First-principles data

Q: What does ωB97M-V//ωB97X-D3(BJ) give for the RuH(CO)2⁻ + CO⁺ ion-pair channel of gas-phase RuH(CO)3 under electron impact (remark: not checked against measurements; unsure, as CCSD(T) disagrees)?
A: The minimum energy thermochemically required for the reaction at 0 K is 14.19 eV.

Q: What does CCSD(T)//ωB97X-D3(BJ) give for the gas-phase dissociative ionization e⁻ + CHFI → CFI⁺ + H + 2 e⁻ (remark: not checked against measurements)?
A: The minimum energy thermochemically required for the reaction at 0 K is 12.61 eV.

Task: estimate the B2GP-PLYP-D3(BJ)//ωB97X-D3(BJ) result for the reaction C2F5I(g) + e⁻ → C2F5⁺(g) + I(g) + 2e⁻ (parent molecule: pentafluoroiodoethane) (remark: this method's mean absolute error is over its lab check's limit).
Answer: minimum energy thermochemically required for the reaction at 0 K 11.42 eV

Task: estimate the CCSD(T)//ωB97X-D3(BJ) result for the gas-phase dissociative electron attachment e⁻ + GaH2(OSiMe3) → GaH2 + OSiMe3⁻ (remark: not checked against measurements).
Answer: minimum energy thermochemically required for the reaction at 0 K 1.87 eV

Task: estimate the CCSD(T)//ωB97X-D3(BJ) result for electron-impact ion-pair formation from gas-phase SnH(SiH3) yielding SnH⁺ and SiH3⁻ (remark: not checked against measurements).
Answer: minimum energy thermochemically required for the reaction at 0 K 8.08 eV

Task: estimate the r2SCAN-D4//ωB97X-D3(BJ) result for the gas-phase ion-pair formation e⁻ + Si(nPr)(OMe) → Si(nPr)⁺ + OCH3⁻ + e⁻ (remark: not checked against measurements).
Answer: minimum energy thermochemically required for the reaction at 0 K 9.75 eV

Q: What does B2GP-PLYP-D3(BJ)//ωB97X-D3(BJ) give for the gas-phase dissociative electron attachment e⁻ + Mn(MeCp)(CO)3 → Mn(CO)3⁻ + MeCp (remark: not checked against measurements; the double hybrid and the other functionals disagree; a ground state's spin is unsure)?
A: The minimum energy thermochemically required for the reaction at 0 K is 5.80 eV.

Q: What does ωB97M-V//ωB97X-D3(BJ) give for the gas-phase dissociative electron attachment e⁻ + MoOCl(OtBu) → MoCl(OtBu) + O⁻ (remark: not checked against measurements)?
A: The minimum energy thermochemically required for the reaction at 0 K is 5.16 eV.

Task: estimate the PBE0-D3(BJ)//ωB97X-D3(BJ) result for the reaction RhS2(g) + e⁻ → RhS⁺(g) + S(g) + 2e⁻ (remark: not checked against measurements; a ground state's spin is unsure; a species has a lower, rearranged form).
Answer: minimum energy thermochemically required for the reaction at 0 K 11.47 eV

Task: estimate the CCSD(T)//ωB97X-D3(BJ) result for gas-phase S⁺ formation via e⁻ + SiS → Si + S⁺ + 2e⁻ (remark: not checked against measurements).
Answer: minimum energy thermochemically required for the reaction at 0 K 16.46 eV

Task: estimate the r2SCAN-D4//ωB97X-D3(BJ) result for dissociative electron attachment to gas-phase InCl2I yielding InClI⁻ + Cl (remark: not checked against measurements).
Answer: minimum energy thermochemically required for the reaction at 0 K 0.39 eV

Task: estimate the CCSD(T)//ωB97X-D3(BJ) result for the gas-phase dissociative electron attachment e⁻ + MeCN → CH2CN⁻ + H (parent molecule: acetonitrile) (remark: not checked against measurements).
Answer: minimum energy thermochemically required for the reaction at 0 K 2.58 eV

Task: estimate the ωB97M-V//ωB97X-D3(BJ) result for the gas-phase dissociative ionization e⁻ + CF3NO → CF3N + O⁺ + 2 e⁻ (parent molecule: trifluoronitrosomethane).
Answer: minimum energy thermochemically required for the reaction at 0 K 18.83 eV

Q: What does CCSD(T)//ωB97X-D3(BJ) give for the reaction AlFCl(g) + e⁻ → AlF⁺(g) + Cl⁻(g) + e⁻ (remark: not checked against measurements)?
A: The minimum energy thermochemically required for the reaction at 0 K is 8.99 eV.

Task: estimate the r2SCAN-D4//ωB97X-D3(BJ) result for the gas-phase dissociative electron attachment e⁻ + MeN=CH2 → H2CN⁻ + CH3 (parent molecule: N-methylmethanimine) (remark: not checked against measurements).
Answer: minimum energy thermochemically required for the reaction at 0 K 2.36 eV

Task: estimate the B2GP-PLYP-D3(BJ)//ωB97X-D3(BJ) result for the gas-phase dissociative electron attachment e⁻ + BMe2(NSi2H6) → BMe2⁻ + NSi2H6 (remark: not checked against measurements).
Answer: minimum energy thermochemically required for the reaction at 0 K 5.81 eV

Q: What does CCSD(T)//ωB97X-D3(BJ) give for the gas-phase ion-pair formation e⁻ + ReO3 → ReO2⁺ + O⁻ + e⁻ (remark: not checked against measurements; some of this molecule's thresholds have a large triples correction; a ground state's spin is unsure)?
A: The minimum energy thermochemically required for the reaction at 0 K is 14.30 eV.

Q: What does r2SCAN-D4//ωB97X-D3(BJ) give for the gas-phase dissociative electron attachment e⁻ + GaMe2(SiMe3) → GaMe(SiMe3) + CH3⁻ (remark: not checked against measurements)?
A: The minimum energy thermochemically required for the reaction at 0 K is 2.99 eV.

Task: estimate the ωB97M-V//ωB97X-D3(BJ) result for the reaction MoOF4(g) + e⁻ → MoF4(g) + O⁻(g) (remark: not checked against measurements; unsure, as CCSD(T) disagrees).
Answer: minimum energy thermochemically required for the reaction at 0 K 4.10 eV

Task: estimate the r2SCAN-D4//ωB97X-D3(BJ) result for the gas-phase ion-pair formation e⁻ + Se(NEtMe)(OH) → Se(NEtMe)⁺ + OH⁻ + e⁻ (remark: not checked against measurements).
Answer: minimum energy thermochemically required for the reaction at 0 K 8.45 eV

Q: What does CCSD(T)//ωB97X-D3(BJ) give for the gas-phase ion-pair formation e⁻ + SiH2(nBu) → SiH2⁻ + nBu⁺ (rearranged) + e⁻ (remark: not checked against measurements)?
A: The minimum energy thermochemically required for the reaction at 0 K is 8.66 eV.

Q: What does r2SCAN-D4//ωB97X-D3(BJ) give for the gas-phase dissociative ionization e⁻ + RhMeF → RhMe⁺ + F + 2 e⁻ (remark: not checked against measurements)?
A: The minimum energy thermochemically required for the reaction at 0 K is 11.97 eV.

Task: estimate the B2GP-PLYP-D3(BJ)//ωB97X-D3(BJ) result for the gas-phase dissociative electron attachment e⁻ + ZrCpF3 → ZrF3 + Cp⁻ (remark: not checked against measurements).
Answer: minimum energy thermochemically required for the reaction at 0 K 2.48 eV

Task: estimate the CCSD(T)//ωB97X-D3(BJ) result for the gas-phase ion-pair formation e⁻ + AlH3 → AlH2⁺ + H⁻ + e⁻ (remark: not checked against measurements).
Answer: minimum energy thermochemically required for the reaction at 0 K 9.97 eV

Task: estimate the B2GP-PLYP-D3(BJ)//ωB97X-D3(BJ) result for the gas-phase dissociative ionization e⁻ + tBuF → CH3CF(CH2)CH3⁺ (rearranged) + H + 2 e⁻ (parent molecule: tert-butyl fluoride) (remark: this method's mean absolute error is over its lab check's limit).
Answer: minimum energy thermochemically required for the reaction at 0 K 11.21 eV

Task: estimate the CCSD(T)//ωB97X-D3(BJ) result for the gas-phase electron-impact dissociative ionization GaCl3(AsH3) + e⁻ → Cl⁺ + GaCl2(AsH3) + 2e⁻ (remark: not checked against measurements).
Answer: minimum energy thermochemically required for the reaction at 0 K 17.26 eV

Q: What does B2GP-PLYP-D3(BJ)//ωB97X-D3(BJ) give for the gas-phase dissociative electron attachment e⁻ + Si(vinyl)Cl3 → SiCl3⁻ + C2H3 (remark: not checked against measurements)?
A: The minimum energy thermochemically required for the reaction at 0 K is 1.43 eV.

Q: What does r2SCAN-D4//ωB97X-D3(BJ) give for the gas-phase electron-impact dissociative ionization FeH(CO)3 + e⁻ → H⁺ + Fe(CO)3 + 2e⁻ (remark: not checked against measurements)?
A: The minimum energy thermochemically required for the reaction at 0 K is 16.20 eV.

Q: What does B2GP-PLYP-D3(BJ)//ωB97X-D3(BJ) give for the gas-phase dissociative ionization e⁻ + Rh(EtCp)(CO) → Rh(EtCp) + CO⁺ + 2 e⁻ (remark: not checked against measurements; a ground state's spin is unsure)?
A: The minimum energy thermochemically required for the reaction at 0 K is 16.45 eV.

Task: estimate the B2GP-PLYP-D3(BJ)//ωB97X-D3(BJ) result for dissociative electron ionisation of isolated TiCl3(OAc) (products: TiCl3, rearranged OAc⁺, 2 e⁻) (remark: not checked against measurements).
Answer: minimum energy thermochemically required for the reaction at 0 K 11.83 eV

Q: What does B2GP-PLYP-D3(BJ)//ωB97X-D3(BJ) give for dissociative electron ionisation of isolated RuBr(CO)2 (products: RuBr(CO), CO⁺, 2 e⁻) (remark: not checked against measurements; a ground state's spin is unsure)?
A: The minimum energy thermochemically required for the reaction at 0 K is 16.39 eV.

Q: What does ωB97M-V//ωB97X-D3(BJ) give for the gas-phase dissociative ionization e⁻ + SiH2F2 → SiHF2⁺ + H + 2 e⁻ (remark: not checked against measurements)?
A: The minimum energy thermochemically required for the reaction at 0 K is 12.36 eV.